Computed values

loss of one N(CH3)2 ligand from Al(N(CH3)2)2(Me-amd)* to give Al(N(CH3)2)(Me-amd)* + N(CH3)2* on CoAl(110) (Al/Co-terminated), Me-amd: N,N'-dimethylacetamidinate by harmonic transition-state theory on RPBE//rev-vdW-DF2 (remark: the program warned about an electronic state; a lower path, on which other bonds change too, may exist; the reactant is unbound in this method, so this means little) => log10 kf(200 °C) in s⁻¹ 5.1, log10 kf(300 °C) in s⁻¹ 6.3, log10 kf(400 °C) in s⁻¹ 7.2
amorphous In-Ga-Zn-O (In:Ga:Zn = 1:3:2), Ga atom (bonded to 4 O at 1.82 to 1.92 Å), defect-free quenched configuration #1 by r2SCAN meta-GGA (remark: such values missed their lab check; a learned potential made the glass) => C_Q(⁷¹Ga) -15.5 MHz, asymmetry parameter of the nuclear quadrupole interaction 0.76
amorphous In-Ga-Zn oxide (In:Ga:Zn = 1:4:1), Ga atom (bonded to 4 O and 1 H; to 4 O without the defect; 1.66 Å from the defect) at interstitial H (charge -1; as H on metal; nearest metals Ga at 1.6 Å, Ga at 1.7 Å, Ga at 2.9 Å, Ga at 3.1 Å and Ga at 3.2 Å) by HSE06 on r2SCAN geometries (remark: such values missed their lab check; a learned potential made the glass; usually not the lowest form at this charge) => C_Q(⁷¹Ga) 16.4 MHz
a-InSnO_x (In:Sn = 1:1) by DD-RSH-CAM (Thomas-Fermi range) (remark: a learned potential made the glass; not checked against measurements; this method's gaps are too wide, to judge by measurements on In-Ga-Zn oxides; larger cells give narrower gaps) => theoretical energy gap including band-tail states 3.49 eV
AlHBr2 on Al-terminated gamma-TiAl(110) by rev-vdW-DF2 => shortest adsorbate-surface Al-Al bond length 2.59 Å, minimum adsorbate–surface Al–Ti distance 2.68 Å, minimum adsorbate–surface Br–Al distance 2.70 Å, minimum adsorbate–surface H–Al distance 1.75 Å, longest Al-Br bond length in the adsorbate 2.45 Å, Al–H bond length in the adsorbate 1.77 Å
interstitial H in a non-crystalline In-Ga-Zn mixed oxide (In:Ga:Zn = 5:1:3 by moles of metal), defect charge -1, hydroxyl bridging Zn and In via its O, with bonds of 1.98 and 2.23 Å respectively, H to next O 2.0 Å by r2SCAN meta-GGA (remark: a learned potential made the glass; this method's wavenumbers just missed their lab check) => harmonic O-H stretching frequency 3437 cm-1, oxygen–hydrogen bond length 0.980 Å, q_Bader(H) 0.58 e
Ga2O3 in the amorphous phase, O atom (bonded to 3 Ga; 3.21 Å from the defect) at interstitial H (charge -1; as a hydroxyl; nearest metals Ga at 2.6 Å, Ga at 2.6 Å, Ga at 2.8 Å, Ga at 2.8 Å and Ga at 2.9 Å) by r2SCAN meta-GGA (remark: such values missed their lab check; a learned potential made the glass; metals trap two of the electrons, and in HSE06 such forms are almost never as stable as charge +1) => electric quadrupole coupling constant C_Q of the O-17 nucleus 6.73 MHz, asymmetry parameter of the nuclear quadrupole interaction 0.54
otherwise Cl-saturated Si(001)(2×1), reaction GeH4(g) → GeH3* + H* (dissociative adsorption) at the two atoms of one dimer (bare Si and bare Si), surface cell area 2.36 nm² by RPBE//r2SCAN+rVV10 (remark: not checked against measurements) => adsorption energy prior to reaction, negative for binding -0.08 eV, overall reaction energy, from the separated reactants to the product -1.79 eV
a-InGaZnO4 cooled at a rate of 270 × 10¹² K/s, O atom (bonded to 1 Ga and 3 Zn; 3.29 Å from the defect) at interstitial H (charge -1; as a hydroxyl; nearest metals Ga at 2.2 Å, Ga at 2.3 Å, Ga at 2.6 Å, Zn at 2.7 Å and Ga at 2.8 Å) by HSE06 on r2SCAN geometries (remark: such values missed their lab check; a learned potential made the glass; metals trap two of the electrons, and in HSE06 such forms are almost never as stable as charge +1; includes a lasting rearrangement of the glass) => electric quadrupole coupling constant C_Q of the O-17 nucleus 2.72 MHz
Ni-doped polar orthorhombic Hf0.5Zr0.5O2 (Pca2₁) with Ni on 6.25% of cation sites and charge-compensating vacancies on 3.12% of O sites, mechanically free, single Hf15Zr15Ni2O62 SQS, monodomain, long axis as 1, polarization as 3, sign of P taken from the fluorite reference by DFT-LDA (remark: not checked against measurements; the gap is narrow, which makes responses unsure) => second-order elastic constant C44 74 GPa, second-order elastic constant C55 81 GPa, second-order elastic constant C66 106 GPa
wurtzite GaN co-doped with Ca (8.33% of cation sites) and Zr (8.33% of cation sites), (0001)-oriented film at -2% biaxial strain, single Ga40Ca4Zr4N48 special quasirandom structure by r2SCAN+rVV10 (remark: not checked against measurements) => longitudinal wave velocity along the c axis at constant electric displacement 7.61 km/s
NiAl (Pm-3m), Mg on Ni's site by LAK + defect scattering theory (remark: not checked against measurements) => dρ_0/dc (c → 0) 3.30 μΩ cm per at.%